DFT results

formula	symmetry	case	theory	remark	result	measured
Pb2SSe	R-3m, #166	-	LDA	doubtful: it includes the strain energy of another functional's geometry	energy relative to the C2/m phase -2.59 meV per atom	-
LiHTa2O6	R3, #146	5 GPa	r2SCAN	-	average volume per atom 9.4 Å³ per atom	-
LiBr	Fm-3m, #225	fixed LiCl cell	GW (G₀W₀@PBE)	-	calculated band gap Eg 7.86 eV	unstrained LiBr (rock salt, Fm-3m): band gap 7.6 eV (mostly low-temperature values)
ZrSiN2	P4/mmm, #123	-	PBEsol	-	near-Fermi-level density of states (DOS, window half-width ≈ 0.2 eV) 0.418 states/eV per atom; mean magnitude of the group velocity on the Fermi surface 7.169 10⁵ m/s	-
L12 Fe3Pt	Pm-3m	-	PBE	-	near-Fermi-level density of states (DOS, window half-width ≈ 0.2 eV) 1.122 states/eV per atom; mean magnitude of the group velocity on the Fermi surface 3.089 10⁵ m/s; spin polarisation near the Fermi level -61.05 %; largest single-site spin moment (m_max) 2.720 Bohr magnetons	ordered moment 2.7 μB (Cu3Au type, for Fe, 4.2 K, atomically ordered)
YIn2GaO6	R3	-	HSE06@PBE	-	calculated band gap Eg 3.43 eV	-
LaLuSc2O6	P-3m1	-	CHGNet 0.3.0 (machine-learned potential)	-	average volume per atom 14.4 Å³ per atom	-
ZnMgS2	R3m, #160	-	HSE06@PBE	-	calculated band gap Eg 3.61 eV	-